Calculated properties

According to hybrid DFT (HSE06), Hf2V3Mo2 [R-3m] (remark: doubtful: this method may have relaxed the cell to another structure than the given one) has a density of electronic states g(E) within roughly 0.2 eV on either side of the Fermi level of 0.595 states/eV per atom.

At the TPSS level, B2 YbZn [Pm-3m] shows a density of electronic states g(E) within roughly 0.2 eV on either side of the Fermi level of 0.483 states/eV per atom and an average electron speed at the Fermi level of 6.659 10⁵ m/s.

According to HSE03, Co3GaGe2 [P6/mmm] has a density of electronic states g(E) within roughly 0.2 eV on either side of the Fermi level of 0.233 states/eV per atom, a spin polarization near EF of -21.83 % and a largest atomic spin magnetic moment of 0.482 Bohr magnetons.

According to DFT (r2SCAN), NbNi2Al [P4/mmm] (in the unit cell of NbPd2Al) has a density of electronic states g(E) within roughly 0.2 eV on either side of the Fermi level of 0.844 states/eV per atom, an average electron speed at the Fermi level of 3.761 10⁵ m/s, a Hill-averaged shear modulus GH of 50.81 GPa, a Hill Young's modulus EH of 127.6 GPa, an elastic constant C11 of 161.2 GPa and an elastic constant C12 of 51.45 GPa.

According to DFT (r2SCAN), La2Au2Cu [C2/m] has a density of electronic states g(E) within roughly 0.2 eV on either side of the Fermi level of 0.738 states/eV per atom.

At the r²SCAN-L level, TaMoRuNi5 [Pmm2] shows a density of electronic states g(E) within roughly 0.2 eV on either side of the Fermi level of 1.176 states/eV per atom.

At the DFT (r2SCAN) level, CdSnS [P2_1/m] shows a density of electronic states g(E) within roughly 0.2 eV on either side of the Fermi level of 0.251 states/eV per atom.

At the DFT-PBEsol level, tungsten digermanide [Fddd] shows a density of electronic states g(E) within roughly 0.2 eV on either side of the Fermi level of 0.459 states/eV per atom.

At the rVV10 level, BiAlPAs [Pmm2] shows a density of electronic states g(E) within roughly 0.2 eV on either side of the Fermi level of 0.270 states/eV per atom.

According to DFT (r2SCAN), Cu5HF4 [R-3m] has a density of electronic states g(E) within roughly 0.2 eV on either side of the Fermi level of 0.294 states/eV per atom.

At the MS1 level, NbRuCu4 [F-43m] shows a density of electronic states g(E) within roughly 0.2 eV on either side of the Fermi level of 0.546 states/eV per atom.

At the mBEEF level, ScNiZnAl [F-43m] shows a density of electronic states g(E) within roughly 0.2 eV on either side of the Fermi level of 0.467 states/eV per atom and an average electron speed at the Fermi level of 4.668 10⁵ m/s.

At the MS0 level, yttrium hypocarbide [R-3m] shows a density of electronic states g(E) within roughly 0.2 eV on either side of the Fermi level of 0.692 states/eV per atom and an average electron speed at the Fermi level of 1.990 10⁵ m/s.

At the DFT-PBEsol level, Ca4Ir2Ni2AlGa [C2] shows a density of electronic states g(E) within roughly 0.2 eV on either side of the Fermi level of 0.544 states/eV per atom.

According to BEEF-vdW, Pd5AuBi4 [Immm] has a density of electronic states g(E) within roughly 0.2 eV on either side of the Fermi level of 0.485 states/eV per atom.

According to optB88-vdW, Pt7Cu [Fm-3m] (under biaxial strain of +3% in the (001) plane, other dimensions fixed) has a density of electronic states g(E) within roughly 0.2 eV on either side of the Fermi level of 1.401 states/eV per atom.